DFT results

Calculations on tetragonal SrCoPdGe2 (I-4m2, #119) with r2SCAN meta-GGA yield a Sr-4d N(EF) per eV per Sr atom of 0.27, a Co-3d N(EF) per eV per Co atom of 0.54, a Pd-4d N(EF) per eV per Pd atom of 0.20, a Ge-4s N(EF) per eV per Ge atom of 0.033 and a Ge-4p N(EF) per eV per Ge atom of 0.30.
With r2SCAN meta-GGA, we obtain for monoclinic La3Ce2NpN6 (C2/m, #12) a minimum neptunium–nitrogen bond distance d_min of 2.43 Å, a minimum cerium–nitrogen bond distance d_min of 2.52 Å and a minimum lanthanum–nitrogen bond distance d_min of 2.63 Å.